1. InGaZnO₄ with an amorphous structure, reaction Ga-O + H2 → Ga-H + H-O of one molecule with one Ga-O bond, at one 1.89 Å bond picked for a low transition state, with the attacked Ga bonded to 5 O, and the leaving O to 2 Ga and 1 Zn at angles of 96° and 149° to the bond: rev-vdW-DF2 on r²SCAN+rVV10 geometries (remark: barely checked against measurements; a learned potential made the glass; other bonds change too; probably about 0.2 eV too low, to judge by coupled cluster on molecules; the search is unsure in glasses with a metal; reducing the cations instead may be far more favourable; includes the molecule's move from another atom, where it may react more easily; the attacked bond doesn't fully break) activation barrier (from the molecule's lowest state beside the bond) 0.10 eV
2. oxygen atom at a regular site near the amorphous Al₂O₃/amorphous InGaZn₄O₇ interface, 3.0 Å into the amorphous Al2O3 from interface 2, total charge +1, reaction: O-H → H on another O, sought towards the channel's middle: HISS (remark: one path at one site in one model; not checked against measurements) forward barrier 0.19 eV, reverse barrier 1.08 eV, reaction energy (final less initial state) -0.89 eV
3. reaction Ni2Si(s) + SiH4(g) → 2 NiSi(s) + 2 H2(g): r²SCAN+rVV10//rev-vdW-DF2 (remark: not checked against measurements) electronic reaction energy -0.51 eV, reaction free energy with each gas at 1 bar (200 °C) -1.00 eV, reaction free energy with each gas at 1 bar (300 °C) -1.09 eV, reaction free energy with each gas at 1 bar (400 °C) -1.19 eV
4. (Mg, Zr)-codoped w-AlN with Mg on 8.33% and Zr on 8.33% of cation sites, (0001) film at +3% biaxial strain, one quasi-random Al40Mg4Zr4N48 cell, single domain: r²SCAN+rVV10 (remark: this method missed its lab check) piezoelectric constant d33,f of a clamped film (along its normal) 12.91 pm/V
5. β-Si₃N₄(0001) surface with 6.0 NH₂/nm² and 6.0 NH/nm², reaction N-MoCl4* + N2H4 → N-MoCl3(NHNH2)* + HCl (co-reactant's ligand exchange; following N-H* + MoCl5 → N-MoCl4* + HCl; the grafted Mo is bonded to one N of the surface; one surface proton has also moved), 1.50 nm² cell: transition-state theory on ωB97M-V//r²SCAN+rVV10 (remark: r2SCAN+rVV10 missed its lab check on barriers; a lower path may exist; the products lie above the transition state; the saddle may be that of another motion) log10 of the rate constant of crossing the barrier in s⁻¹ (from the adsorbed state, 400 °C) 5.3
6. polar orthorhombic (Pca21) Hf0.5Zr0.5O2 with Sc on 6.25% of the cation sites and W on 3.12% of the cation sites, stress-free, one quasi-random Zr15Hf14Sc2WO64 cell, single domain, axis 1 the long one and 3 along the polarization as counted from fluorite: DFT-HSE06 (remark: not checked against measurements) elastic constant C44 92 GPa, elastic constant C55 81 GPa, elastic constant C66 123 GPa
7. substrate-free HfO₂ film 6 cation layers thick, cut parallel to the (001) plane of the tetragonal P42/nmc crystal, indexed on a 3.6 × 3.6 × 5.2 Å cell, with 2 H2O taken up on each face per 25 Å² cell: LDA on r²SCAN+rVV10 geometries (remark: the same calculation in r2SCAN+rVV10 missed its lab check; the film left that phase as it relaxed, and what it became depends on the search) energy change from the bare film (per H2O taken up, negative if favorable) -2.010 eV
8. orthorhombic Rh₂Si (Pnma): DFT-HSE06 (remark: not checked against measurements; this method has a lower state, which isn't used) product ρλ of resistivity and mean free path (constant mean free path, along a) 18.2 ×10⁻¹⁶ Ω m², product ρλ of resistivity and mean free path (constant mean free path, along b) 17.5 ×10⁻¹⁶ Ω m², product ρλ of resistivity and mean free path (constant mean free path, along c) 13.4 ×10⁻¹⁶ Ω m², product ρλ of resistivity and mean free path (constant mean free path, averaged over directions) 16.1 ×10⁻¹⁶ Ω m²
9. (Be, Sn)-codoped w-AlN with Be on 12.5% and Sn on 12.5% of cation sites, stress-free, one quasi-random Al36Be6Sn6N48 cell, single domain: DFT-HSE06 (remark: not checked against measurements) elastic constant C11 370 GPa, elastic constant C12 131 GPa, elastic constant C13 108 GPa, elastic constant C33 343 GPa, elastic constant C44 109 GPa
10. Si₀.₅Ge₀.₅(100)-(2×1), initially with one H on each dimer atom, in which 3.3 H per nm² have been swapped for F, 1.23 nm² cell: r²SCAN+rVV10 (remark: one random arrangement of the alloy) mean Bader charge before the modification (surface Si bonded to 1 F of the added atoms) 0.86 e, mean Bader charge after the modification (surface Si bonded to 1 F of the added atoms) 1.03 e, mean length of the intact back bonds to Ge, Si before the modification (surface Si bonded to 1 F of the added atoms) 2.398 Å, mean length of the intact back bonds to Ge, Si after the modification (surface Si bonded to 1 F of the added atoms) 2.399 Å
11. bare Cu(100), ordered monolayer of the thiol C12H23F3S (R-SH → RS* + ½ H2, R = 12,12,12-trifluorododecyl), 3.16 molecules per nm², 1 per cell: optB88-vdW on rev-vdW-DF2 geometries (remark: not checked against measurements; without the metal adatoms that real thiolates bind) reaction energy per molecule (from the uncoated surface and the gas, negative if favourable) -2.80 eV
12. CH₃* adlayer on ε-TaN(101̄1) (N termination), 1.12 nm² cell: rev-vdW-DF2 work function (0.9 per nm²) 4.40 eV, mean Bader charge per adsorbate (0.9 per nm²) -0.50 e, work function (3.6 per nm²) 4.46 eV, mean Bader charge per adsorbate (3.6 per nm²) -0.50 e, work function (5.4 per nm²) 4.58 eV, mean Bader charge per adsorbate (5.4 per nm²) -0.48 e
13. orthorhombic YF3 (Pnma), Ag on Y's site: DFT-r2SCAN (remark: this charge state isn't settled) distance from the Ag atom to its nearest neighbour, F (charge -1) 2.14 Å, displacement of the Ag atom from the lattice site (charge -1) 0.47 Å, distance from the Ag atom to its nearest neighbour, F (charge -4) 2.38 Å, displacement of the Ag atom from the lattice site (charge -4) 1.02 Å
14. CuAu-I Ga₀.₅Al₀.₅As, Pt at the Al position (Pt_Al), an ordered alloy: G₀W₀@r²SCAN + r²SCAN relaxation energies (remark: spin-orbit coupling matters here, and is left out; less sure for a partly filled d or f shell; not converged with the cell's size; not checked against measurements) transition level above valence band (+1/0) 0.47 eV
15. Ge, substitutional N dopant (N_Ge), charge -1, no free-carrier scattering, 1e20 defects/cm³: PBEsol (partly with r²SCAN force constants) + T-matrix and Boltzmann transport (remark: the same calculation in r2SCAN missed its lab check on dopants that give free carriers; from a small supercell, whose images affect the defect strongly; the host's gap nearly or wholly closes in this functional; the force constants are rough) mean phonon-defect scattering rate from the force-constant change alone (0.5 THz) 0.043 ns⁻¹, mean phonon-defect scattering rate from the force-constant change alone (1 THz) 0.73 ns⁻¹, mean phonon-defect scattering rate from the force-constant change alone (1.5 THz) 5.1 ns⁻¹, mean phonon-defect scattering rate from the force-constant change alone (2 THz) 23 ns⁻¹, mean phonon-defect scattering rate from the force-constant change alone (3 THz) 21 ns⁻¹, mean phonon-defect scattering rate from the force-constant change alone (4 THz) 40 ns⁻¹
16. gaseous Si(vinyl)F, name: fluoro(vinyl)silicon: ωB97X-D3(BJ) zero-point energy 1.218 eV, lowest harmonic wavenumber 93 cm-1, highest harmonic wavenumber 3208 cm-1
17. a-Al₂O₃/a-In₃GaZn₂O₈ interface with a nearby oxygen vacancy, 2.1 Å into the amorphous Al2O3 from interface 2, total charge +1, reaction: H in the O vacancy → the vacancy + H on a nearby anion: r²SCAN + harmonic transition-state theory (remark: one path at one site in one model; the products have a lower arrangement; only H's modes are counted, with one too many at the saddle; no tunnelling; not checked against measurements) kinetic isotope effect on the reverse rate, hydrogen over deuterium (at 125 °C) 2.0, kinetic isotope effect on the reverse rate, hydrogen over deuterium (at 400 °C) 1.4
18. a-InGaZnO (In:Ga:Zn = 4:2:3), O atom (bonded to 1 In, 1 Ga and 2 Zn at 1.84 to 2.28 Å), defect-free, quenched sample 1: HSE06 on r²SCAN geometries (remark: such values missed their lab check; a learned potential made the glass) quadrupole coupling C_Q of ¹⁷O 4.33 MHz
19. cubic Au (Fm3̄m), freestanding 1.31-nm-diameter nanowire oriented along the [111] direction, 55 atoms per repeat: DFT-r2SCAN share of the bulk's bonds lost in the ideal cut (bonds of up to 3.5 Å) 22 %, share of undercoordinated atoms in the ideal cut 65 %
20. Al substituting for Co at the coincidence interface of CoAl(110) with Si-terminated 3C-SiC(111), one antisite atom per 0.90 nm², matched at 8:11 surface cells, rotated by 12.4°, SiC strained by 3.1% and -3.3%: DFT-PBEsol (remark: the same calculation in r2SCAN missed its lab check; an idealized interface, with no sites tried inside the SiC; the host has moments that may be an artifact; the interface was relaxed in a higher electronic state; includes a transfer of charge that parted faces wouldn't have) Rice-Wang change in the work of separation per antisite atom (negative if embrittling) (antisite atom on the SiC fracture surface) -1.52 eV
21. orthorhombic NbNiB₂ (Pnma), r2SCAN structure, axes b < a < c: r²SCAN + Boltzmann transport with a constant mean free path (remark: this method missed its lab check; the bands' parts of the mean Hall coefficient nearly cancel, so unequal scattering could change even its sign; so anisotropic that a polycrystal's value can lie far from the mean) apparent carrier density from the size of the mean Hall coefficient at 295 K 3.36 ×10²² cm⁻³, Hall mobility at 295 K per nm of mean free path 0.835 cm²/(V s)
22. loss of one F atom from adsorbed SiCl₃F to the Ni/Si-terminated NiSi(111) surface, leaving SiCl₃* and F*: harmonic transition-state theory on optB88-vdW//rev-vdW-DF2 (remark: the same calculation in rev-vdW-DF2 missed its lab check on barriers; the path may rise further; only an estimate, as no saddle converged) log10 of the forward rate constant in s⁻¹ (200 °C) 1.1, log10 of the forward rate constant in s⁻¹ (300 °C) 3.1, log10 of the forward rate constant in s⁻¹ (400 °C) 4.4, log10 of the backward rate constant in s⁻¹ (300 °C, per site at unit coverages) -7.8, log10 of the reaction probability per collision from the gas (300 °C) -9.1
23. the aqueous cleavage of the Si-O bond of SiF3-OSi(OH)2F (a cluster model of SiO2) by HF with H3O⁺, 3 further explicit waters, etchant at 1 mol/L, its parts already together, associative path: ωB97M-V/SMD//B3LYP-D4 (remark: this method missed its lab check) Gibbs energy of the reactant complex relative to the separated reactants (25 °C) 23.7 kJ/mol, Gibbs energy of the first transition state relative to the separated reactants (Si-F forms and H transfer, 25 °C) 41.1 kJ/mol, Gibbs energy of the first intermediate relative to the separated reactants (adduct, 25 °C) 16.6 kJ/mol, Gibbs energy of the second transition state relative to the separated reactants (Si-O forms, 25 °C) 40.6 kJ/mol, Gibbs energy of the second intermediate relative to the separated reactants (adduct, 25 °C) 31.7 kJ/mol, Gibbs energy of the third intermediate relative to the separated reactants (adduct, 25 °C) 24.6 kJ/mol
24. dissociation of adsorbed WF into adsorbed W and F on W(110): rev-vdW-DF2 (remark: this method missed its lab check) activation barrier from the adsorbed reactant 0.96 eV